DFT results

compound & case & functional & remark & result \\
\hline
vacuum-separated HfO$_{2}$ (100) slab containing 6 cation layers and constructed from the monoclinic structure (space group P21/c) & 2 NH$_{3}$ adsorbed on each surface per 27 Å² cell & one-shot HSE06 on r2SCAN+rVV10 orbitals and geometries & not checked against measurements; the lowest empty level may be a vacuum state; sensitive to the arrangement of H; the k-mesh can miss a band edge & electron affinity averaged over both surfaces 0.56 eV; computed E$_{g}$ (counting any surface states) 4.68 eV \\
clean Ir(111) & H2 adsorbed, 1.02 nm² slab cell, gas phase at 10 Pa & transition-state theory on optB88-vdW//r2SCAN+rVV10 & not checked against measurements & log10 of the equilibrium site occupancy (fraction of sites) by the intact molecule at 250 °C, neglecting reactions -6.1 \\
the (31-42) twin boundary in WC-type WC & - & r2SCAN + Landauer transport & this method missed its lab check on pure metals' clean boundaries & area-specific resistance 6.68 fΩ m²; average probability of electron reflection 64.6 %; Landauer conductance per unit cross-sectional area 0.09672 ×10¹⁵ S/m² \\
gas-phase reaction MoCl5 + SiF(OH)(OSiH3)2 → Mo(OSiF(OSiH3)2)Cl4 + HCl & second reactant: a molecular model of a silanol beside a fluoride; surface modeled: silica & PW6B95-D3(BJ)//ωB97X-D3(BJ) & not checked against measurements & heat of reaction ΔH at 298 K -40.7 kJ mol⁻¹ \\
o-Hf$_{0.5}$Zr$_{0.5}$O$_{2}$ layer with TiN(111) contacts on both sides and a surplus of 5.6 O atoms per nm² & O atom (bonded to 1 Al at 2.14 Å, 2 Ti at 2.19 to 2.42 Å and 2 Hf at 2.20 to 2.32 Å; bonded to the added Al; 1.4 Å outside the electrode's outer plane that the polarization points towards) at Al on Ti's site (in the electrode's outer plane that the polarization points towards) in a stack & r2SCAN ΔSCF & atoms' shifts narrowly missed their lab check; one small model of the interface; the oxide has a head-to-head domain wall & XPS binding-energy shift of O 1s from the same atom's defect-free value 0.06 eV \\
bimolecular gas-phase exchange MoOCl$_{4}$ + Zn(C$_{2}$H$_{5}$)$_{2}$ → MoO(C$_{2}$H$_{5}$)Cl$_{3}$ + Zn(C$_{2}$H$_{5}$)Cl & - & PW6B95-D3(BJ)//ωB97X-D3(BJ) & not checked against measurements & heat of reaction ΔH at 298 K -92.8 kJ mol⁻¹ \\
bimolecular surface reaction of MoOCl$_{3}$ and AlH$_{3}$ adsorbates to AlH$_{3}$Cl and MoOCl$_{2}$ adsorbates on the (110) face of molybdenum & - & harmonic transition-state theory on optB88-vdW//rev-vdW-DF2 & the same calculation in rev-vdW-DF2 missed its lab check on barriers; only an estimate, as no saddle converged; further bonds break past the saddle & log10 of the forward rate constant in s⁻¹ at 200 °C, per site at unit coverages 2.7; log10 of the forward rate constant in s⁻¹ at 300 °C, per site at unit coverages 4.4; log10 of the forward rate constant in s⁻¹ at 400 °C, per site at unit coverages 5.6 \\
free-standing (010) slab of polar orthorhombic (Pca21) ZrO$_{2}$ with 6 cation layers & polar axis: c, adsorbed H$_{2}$O: 1 per face, cell area: 27 Å² & r2SCAN+rVV10 & not checked against measurements & tensile (+) or compressive (−) surface stress along the cell's 5.08 Å axis -2.59 N/m; surface stress in the in-plane direction orthogonal to the 5.08 Å edge of the surface cell (positive values tensile) 0.90 N/m; surface shear stress magnitude along the 5.08 Å cell vector 0.00 N/m \\